First-principles data

1. TiMo8 in C2/m: r2SCAN+SOC (remark: doubtful: it includes the strain energy of another functional's geometry) ΔH<sub>f</sub> -0.09 eV atom⁻¹
2. trigonal AuCuPdSn<sub>2</sub> in P3m1: r2SCAN ΔH<sub>f</sub> -0.17 eV atom⁻¹
3. orthorhombic AuMg<sub>2</sub>Y in Cmcm: PET-OMAD-S (machine-learned potential) ΔH<sub>f</sub> -0.52 eV atom⁻¹
4. monoclinic Co<sub>2</sub>Ni<sub>5</sub>Pt<sub>2</sub> in C2/m: SevenNet-0 (machine-learned potential) ΔH<sub>f</sub> -0.01 eV atom⁻¹
5. orthorhombic ordered Zn<sub>0.75</sub>Cd<sub>0.25</sub>S<sub>0.25</sub>Se<sub>0.5</sub>Te<sub>0.25</sub> in Ima2: HSE06 ΔH<sub>f</sub> -0.75 eV atom⁻¹
6. orthorhombic Al<sub>2</sub>Cu<sub>2</sub>PdPt<sub>3</sub> in Fmm2: PBEsol ΔH<sub>f</sub> -0.68 eV atom⁻¹
7. Ag3VTe4 in P-43m: r2SCAN+SOC ΔH<sub>f</sub> -0.20 eV atom⁻¹
8. tetragonal AgO<sub>2</sub>STl<sub>5</sub> in P4/mmm: MS0 ΔH<sub>f</sub> -0.20 eV atom⁻¹
9. trigonal GeInTe<sub>3</sub> in P-31m: HSE06+D3(BJ) ΔH<sub>f</sub> -0.24 eV atom⁻¹
10. cubic BiCu<sub>4</sub>Mg in F-43m: PBEsol+D3(BJ) (remark: doubtful: it includes the strain energy of another functional's geometry) ΔH<sub>f</sub> -0.04 eV atom⁻¹
11. tetragonal GeTaTi<sub>2</sub> in P4/mmm: LDA (remark: doubtful: it includes the strain energy of another functional's geometry) ΔH<sub>f</sub> -0.42 eV atom⁻¹
12. Cs3KNa2P3H3 in R3: HSE06 ΔH<sub>f</sub> -0.36 eV atom⁻¹
13. monoclinic Co<sub>4</sub>HfSi<sub>4</sub>V<sub>3</sub> in Pm: PBEsol ΔH<sub>f</sub> -0.71 eV atom⁻¹
14. rhombohedral Al<sub>7</sub>Au<sub>2</sub>Y<sub>3</sub> in R-3m: PBEsol ΔH<sub>f</sub> -0.62 eV atom⁻¹
15. hexagonal LiPSr in P6<sub>3</sub>/mmc: HSE06 ΔH<sub>f</sub> -1.09 eV atom⁻¹
16. monoclinic ordered Sn<sub>0.25</sub>Si<sub>0.25</sub>Ge<sub>0.5</sub>Se<sub>2</sub> in C2: LDA (remark: doubtful: it includes the strain energy of another functional's geometry) ΔH<sub>f</sub> -0.23 eV atom⁻¹